DFT results

SevenNet-l3i5 (machine-learned potential) gives ZnAl$_{2}$O$_{4}$ spinel in Fd$\bar{3}$m, No. 227 a longitudinal sound speed in the polycrystalline material of 8.464 km/s, an aggregate shear-wave velocity V$_{S}$ of 4.636 km/s and a θ$_{D}$ from the mean sound velocity of 720.0 K.
r2SCAN gives SnGe in P6$_{3}$/mmc, No. 194 a longitudinal sound speed in the polycrystalline material of 3.555 km/s, an aggregate shear-wave velocity V$_{S}$ of 1.706 km/s and a θ$_{D}$ from the mean sound velocity of 197.3 K.